Calculated properties

- a-SiO2 with 1.4 free OH/nm², one impact of a neutral 25 eV Ne atom, incident along the normal, aimed at a point 0.1 Å from the highest Si atom, on a line that passes 1.28 Å from O at the top and 1.96 Å from H 0.1 Å above the top, slab at 0 K, depths below the host's highest atom, negative above it: r2SCAN molecular dynamics (remark: the total energy wasn't well conserved; one trajectory, not a mean; a learned potential made the glass) kinetic energy of the impinging particle at a simulation time of 30.1 fs 6.39 eV, kinetic energy of the impinging particle at a simulation time of 37.6 fs 7.57 eV, kinetic energy of the impinging particle at a simulation time of 45.1 fs 7.80 eV
- AuAl2 (purple plague) (Fm-3m, cubic), free-standing 2.9 nm thick (100) film, 19 atomic layers, both faces Al-terminated: RPBE on rescaled r2SCAN geometries (remark: not checked against measurements) E − E_bulk per atom (0 K, μ of excess atoms set to that of metallic Al) 0.112 eV/atom, nominal-area surface energy γ (0 K, excess atoms at the chemical potential of bulk Al metal) 1.40 J m⁻²
- Si(110) with a single hydrogen atom chemisorbed on each first-layer silicon atom, etch step (*Si)Si(OH)3 + H2O2(g) → *Si(OH) + Si(OH)4(g) (H2O2 breaking the last Si-Si back bond; once the site has reacted with 2 H2O), 1.25 nm² cell: r2SCAN+rVV10 (remark: this method missed its lab check on barriers; a lower path may exist; may include the relief of strain in an etched pit) reverse barrier from the adsorbed products 7.81 eV
- amorphous In-Ga-Zn oxide (In:Ga:Zn = 3:1:1), O atom (bonded to 4 In; 3.30 Å from the defect) at an O vacancy holding one H (charge -1; as H on metal; the missing O was bonded to 2 In and 1 Ga; nearest metals In at 2.0 Å, Ga at 2.2 Å, In at 2.3 Å, In at 3.4 Å and Ga at 3.6 Å): DFT-r2SCAN (remark: such values missed their lab check; a learned potential made the glass; metals trap two of the electrons, and in HSE06 such forms are almost never as stable as charge +1) electric quadrupole coupling constant C_Q of the O-17 nucleus -2.07 MHz, quadrupolar asymmetry 0.44
- Pb at the Σ5 (310)[001] symmetric tilt grain boundary in bcc Mo, substituting on the most open Mo site, one solute atom per 0.78 nm²: DFT-r2SCAN (remark: this method missed its lab check) impurity segregation energy with respect to the substitutional position in bulk Mo (negative = attractive) -1.07 eV
- HfSiO4 (hafnium silicate) (I41/amd, tetragonal), hafnium-site cobalt (Co_Hf), net spin 4 μB at charge -1 and 3 μB at charge -2: DFT-r2SCAN (remark: such values missed their lab check) ΔE_rel at q = -1, initial geometry q = -2 0.82 eV, mean number of phonons emitted (Huang–Rhys factor) on relaxing in charge state -1 from the charge -2 geometry 18, ħω_eff, charge state q = -1, along the -1/-2 configuration coordinate 35 meV, ΔE_rel at q = -2, initial geometry q = -1 0.87 eV, mean number of phonons emitted (Huang–Rhys factor) on relaxing in charge state -2 from the charge -1 geometry 20, ħω_eff, charge state q = -2, along the -1/-2 configuration coordinate 33 meV
- hexagonal lanthanum oxide (P-3m1, trigonal), fluorine–silicon complex (F_O–Si_La), charge +1, spin 1/2, on the O site with 6 La at a mean 2.73 Å, about C1 symmetry, nucleus: La with 7 O at 2.32 to 2.88 Å, 3.76 Å from the atom with the most spin: PBEsol on HSE06 geometries (remark: hardly checked against measurements for such a metal; this charge is never the stable one; the cell is far too small for this state; the orbital term is left out, and may be large; the isotropic part lacks core polarization) isotropic part of the ¹³⁹La hyperfine tensor 64.7 MHz, ¹³⁹La dipolar hyperfine term A_dip (A∥ = A_iso + 2A_dip) 5.56 MHz
- rocksalt tantalum carbide, indium–vacancy complex (In_Ta–V_Ta), in the lowest form on its migration path: DFT-r2SCAN (remark: a rival form or path lies close; not checked against measurements) minimum principal component of the elastic dipole tensor (positive = expansive) 2.1 eV, middle principal value of the elastic dipole tensor Pij (positive = expands the crystal) 4.7 eV, highest principal component of the elastic dipole tensor, P_max (positive for expansion of the host) 4.7 eV
- gaseous HfCl4(NH3), name: amminetetrachlorohafnium: binary-encounter-Bethe (BEB) theory on G0W0 levels//ωB97X-D3(BJ) (remark: not checked against measurements) σ_ion (total, electron impact, 100 eV) 20.1 Å², σ_ion (total, electron impact, 200 eV) 15.6 Å², σ_ion (total, electron impact, 500 eV) 8.96 Å², σ_ion (total, electron impact, 1000 eV) 5.39 Å²
- ordered Hf0.5Zr0.5O2 (Pc, monoclinic), vacancy–vacancy complex (V_O–V_O), on the O site with 2 Hf + 2 Zr neighbours at a mean 2.19 Å and the O site with 2 Hf + 2 Zr neighbours at a mean 2.19 Å, net spin 1 μB at charge +1 and 0 μB at charge 0, in a metastable form at charge +1: DFT-r2SCAN (remark: such values missed their lab check) ΔE_rel at q = +1, initial geometry q = 0 0.71 eV, mean number of phonons emitted (Huang–Rhys factor) on relaxing in charge state +1 from the charge 0 geometry 22, ħω_eff, charge state q = +1, along the +1/0 configuration coordinate 23 meV, ΔE_rel at q = 0, initial geometry q = +1 0.74 eV, mean number of phonons emitted (Huang–Rhys factor) on relaxing in charge state 0 from the charge +1 geometry 22, ħω_eff, charge state q = 0, along the +1/0 configuration coordinate 24 meV
- a Si dangling bond (backed by two Si and one O) near the interface of HfSiO4 on Si(001), 0.6 Å into the Si from interface 2, the lower (001) face of Si against HfSiO4, total charge 0, reaction: Si-H + H2O → Si-OH + H2: HISS (remark: one path at one site in one model; not checked against measurements) EIS − [E(neutral passivated site) + E(H2O, gas)] -0.69 eV, transition-state energy relative to the isolated neutral passivated site and gas-phase H2O 1.03 eV, energy of the reaction end point, taking the isolated charge-neutral passivated site plus H2O(g) as zero -0.41 eV
- ZnSe (zinc selenide) (F-43m, cubic), Se vacancy at the perfect screw dislocation, Burgers vector 1/2⟨110⟩, line along ⟨110⟩, lowest core structure found, one defect per 16.0 Å of line: DFT-r2SCAN (remark: not checked against measurements) charge transition level ε(+2/0) at the dislocation core, relative to the bulk VBM 0.95 eV, (+2/0) transition level above the bulk valence band maximum for the defect in bulk material 1.04 eV
- amorphous GaZnO_x (Ga/Zn = 2/1), Ga atom (bonded to 4 O; 3.26 Å from the defect) at interstitial H (charge +1; as a hydroxyl; nearest metals Ga at 2.5 Å, Zn at 2.6 Å, Ga at 3.2 Å, Zn at 3.3 Å and Ga at 3.3 Å): LAK on r2SCAN geometries (remark: such values missed their lab check; a learned potential made the glass; includes a lasting rearrangement of the glass) ⁷¹Ga NMR quadrupolar coupling parameter C_Q -15.6 MHz
- amorphous InGaZnO4 of low density (5.24 g/cm³), O atom (bonded to 2 In and 1 Zn; 2.77 Å from the defect) at an O vacancy with one H 2.4 Å away (charge -1; as H on metal; the missing O was bonded to 1 Ga and 2 Zn; the metals nearest to the vacant site are Zn at 1.5 Å, Ga at 1.6 Å, Zn at 1.6 Å, Zn at 3.5 Å and Ga at 3.6 Å): HSE06 on r2SCAN geometries (remark: such values missed their lab check; a learned potential made the glass; metals trap two of the electrons, and in HSE06 such forms are almost never as stable as charge +1) electric quadrupole coupling constant C_Q of the O-17 nucleus 4.73 MHz
- gaseous MnCp(CO)2(NH3)⁻, doublet, in loosely held pieces, anion of: amminedicarbonyl(cyclopentadienyl)manganese: B2GP-PLYP-D3(BJ)//ωB97X-D3(BJ) (remark: the quartet is spin-contaminated, so the true gap may differ much; spin-contaminated) electronic energy of the S = 3/2 state relative to the S = 1/2 state 1.04 eV
- reaction Al(CH3CH(CH2)CH3)3F* + ZrF3* → Al(CH3CH(CH2)CH3)2F* + Zr(CH3CH(CH2)CH3)F3* on Al-terminated D023-ZrAl3(110): RPBE//rev-vdW-DF2 (remark: this method puts whole depositions too far uphill) ΔE_rxn (species adsorbed separately) -0.41 eV
- c-boron nitride, sulfur–sulfur complex (S_N–S_N), in its lowest form at each charge: DFT-HSE06 (remark: the pair may not be bound; not checked against measurements) change in charged-state formation energy at EF = VBM, q = +2, hydrostatic ΔV/V = -1.5% 714 meV, change in charged-state formation energy at EF = VBM, q = +2, hydrostatic ΔV/V = +1.5% -697 meV, change in defect formation energy at -2% biaxial strain in the (001) plane, most favorable orientation, charge state +2, Fermi level at the VBM 1706 meV, change in defect formation energy at +2% biaxial strain in the (001) plane, most favorable orientation, charge state +2, Fermi level at the VBM -1072 meV, formation energy at -1% strain under [110] uniaxial stress relative to the unstrained crystal, charge state +2, energetically most favourable orientation, Fermi level at the valence band maximum 463 meV, formation energy at +1% strain under [110] uniaxial stress relative to the unstrained crystal, charge state +2, energetically most favourable orientation, Fermi level at the valence band maximum -284 meV
- rearranged form of bare monoclinic HfO2(001), then modified (added HCl: 2.8 per nm²), recoil ejection of HfCl from the surface, kick along the outward normal to the group HfCl as a whole, which has 5 Hf-O bonds to the surface and whose Hf lies 2.05 Å below the highest atom, 1.06 nm² cell at 0 K, one trajectory after a recoil of 17.85 eV, the departing fragment being the kicked atoms with any ligands that hung on them, less any that have broken away: r2SCAN molecular dynamics rise of the departing fragment at 122.8 fs 3.51 Å, rise of the departing fragment at 157.3 fs 4.01 Å, rise of the departing fragment at 196.3 fs 4.50 Å, rise of the departing fragment at 236.8 fs 5.00 Å, rise of the departing fragment at 282.94 fs 5.50 Å
- fcc Rh Σ5 (001) twist grain boundary containing Ge, one solute atom per 0.72 nm²: DFT-r2SCAN (remark: this method missed its lab check) E_seg,min (from a bulk Rh substitutional site, negative if bound) -0.56 eV
- C vacancy with added 2 H near the interface of nitrided SiO2 on the polar faces of 4H-SiC, 3.8 Å into the 4H-SiC from interface 1, the Si face, (0001), of 4H-SiC against nitrided SiO2: DFT-HSE06 (remark: one site in one model) total spin magnetisation in charge state +1 1 μ_B, largest atomic Hirshfeld spin population, on Si, charge state +1 0.21 μ_B
- amorphous indium gallium zinc oxide with an atomic ratio of In:Ga:Zn = 3:2:1, Zn atom (bonded to 3 O and 1 H; to 4 O without the defect; 1.82 Å from the defect) at an O vacancy holding two H (charge +2; as one H on metal and a hydroxyl; the missing O was bonded to 2 In, 1 Ga and 1 Zn; nearest metals Zn at 1.8 Å, Ga at 1.9 Å, In at 2.8 Å, In at 2.8 Å and In at 3.2 Å): DFT-r2SCAN (remark: not checked against measurements; a learned potential made the glass; without the cell's charged background, about 0.2 eV higher per unit of positive charge; with the core hole its sign may differ) initial-state contribution to the Zn 1s binding energy shift from the average over Zn atoms in the defect-free film 1.01 eV, initial-state zinc 1s core-electron binding energy minus that of the same atom without the defect 0.87 eV
- reaction Cu4(O2CCF3)4(cr) = Cu4(O2CCF3)4(g), molecular crystal, space group P21/c, 4 formula units per primitive cell, an ordered model of a disordered crystal: r2SCAN+rVV10//rev-vdW-DF2 (remark: the same calculation in rev-vdW-DF2 missed its lab check on differences between like compounds) ΔE_sub (static, no vibrations) 190.3 kJ/mol, heat of sublimation at 298 K (approximated as static energy − 2RT) 185.4 kJ/mol
- TiSi2 (titanium disilicide) (Fddd, orthorhombic), randomly placed Al atoms on Si sites, 11.9 per 100 lattice sites, or 18% of the Si sites: LDA on PBEsol geometries Fermi-level DOS per atom 0.50 states/(eV atom)
- bare Ti(0001), C atom (in C6H12NSi2; bonded to 3 H and Si; C-Si 1.87 Å; one of 2 alike) of reacted SiMe3(NHSiMe3) (split into C6H12NSi2 (on Ti) and 7 × H (on Ti)), coverage 0.84 per nm²: r2SCAN ΔSCF on r2SCAN+rVV10 geometries (remark: its lab check passed, but had no case like this; other products may be lower; the hole is probably overscreened in this small cell; a charge-transfer final state, so the main line may lie higher) binding energy of the C 1s photoemission line (zero at the Fermi level, calibrated using one measured line) 284.44 eV
- oxidation in aqueous solution of the Si-Si bond in SiHF-Si on an edge of a ten-silicon-atom cage capped with H, mimicking a (100) face, by H2O2 together with HCl, 3 further explicit waters, etchant at 1 mol/L, its parts already together, one-step oxidation: ωB97M-V/SMD//B3LYP-D4 (remark: this method missed its lab check; the change with temperature is unreliable) overall free-energy barrier ΔG‡ (80 °C, largest climb from the reactants or any earlier minimum) 96.3 kJ/mol, common logarithm of the transition-state theory (TST) rate per bond per second with 1 molar pre-associated etchant at 80 °C -1.4
- bare CoSi2(111), ending in a Si-Co-Si trilayer, N atom (bonded to 2 C and Al, and to Si of the surface; one of 2 alike) of intact adsorbed Al(NMe2)3, coverage 0.91 per nm²: RPBE ΔSCF on r2SCAN+rVV10 geometries (remark: not checked against measurements) core-level N 1s binding-energy shift (relative to N bonded to 2 C and Al in gaseous Al(NMe2)3, after adding the adsorbate-free surface's work function) 0.68 eV
- AlN (aluminum nitride), gallium–vacancy complex (Ga_Al–V_N), net spin 0 μB at charge +1 and 1 μB at charge 0: HISS (remark: from an extrapolated curve; such barriers missed their lab check, and real ones can be far lower) classical barrier for electron capture at charge state +1 (configuration-coordinate diagram) 0.32 eV
- ordered In0.125Al0.875N (Cm, monoclinic), manganese interstitial (Mn_i), an ordered alloy: DFT-r2SCAN (remark: a lower state may be missing) number of singly occupied orbitals in the +4 charge state 3, number of singly occupied orbitals in the +2 charge state 5, number of singly occupied orbitals in the 0 charge state 3, Mn local moment for q = +4 (PAW sphere) 2.69 μ_B, Mn local moment for q = +2 (PAW sphere) 4.18 μ_B, Mn local moment for q = 0 (PAW sphere) 2.82 μ_B
- protolytic cleavage of a ligand from GaF3 by CH3CH(CH3)OH yielding Ga(CH3CH(CH3)O)F2 and HF in the gas phase: collision-limit rate theory on ωB97M-V//ωB97X-D3(BJ) (remark: this method missed its lab check on rates; no saddle was found, and the real rate may be far lower; the pair may be trapped as a complex) upper limit to log₁₀ k at 100 °C (high-pressure limit, k in cm³ molecule⁻¹ s⁻¹) -12.3, upper limit to log₁₀ k at 200 °C (high-pressure limit, k in cm³ molecule⁻¹ s⁻¹) -12.0, upper limit to log₁₀ k at 300 °C (high-pressure limit, k in cm³ molecule⁻¹ s⁻¹) -11.8, upper limit to log₁₀ k at 400 °C (high-pressure limit, k in cm³ molecule⁻¹ s⁻¹) -11.7
- a shorted capacitor of wurtzite AlN (0001) between Ni-ended NiSi2(001) electrodes, 8 cation planes thick, fluorite-type NiSi2 strained to fit the film, abrupt single-domain model, polarized from bottom to top, with one N vacancy in the outermost layer at the top interface, one per 75 Å², neutral cell: r2SCAN+rVV10 (remark: not checked against measurements; an electrode reconstructed) VFE (uncorrected, relative to N2 at 0 K) 3.60 eV, defect-induced Bader electron gain of the bottom electrode's own atoms 0.07, Bader electron transfer from the defect to the top electrode atoms 1.26
- intermediate of the gas-phase ligand exchange Zr(N(CH3)2)4 + BH3 → ZrH(N(CH3)2)3 + BH2N(CH3)2, singlet, with both the old and the new bonds: ωB97M-V//ωB97X-D3(BJ) (remark: not checked against measurements) relative enthalpy at 298 K (vs. separated reactants) -214.9 kJ/mol
- rock-salt ZnO with 1 Be for Zn in 16 formula units, stress-free: r2SCAN+rVV10 (remark: not checked against measurements) energy relative to 0.937 wurtzite ZnO + 0.063 wurtzite BeO 242.1 meV per formula unit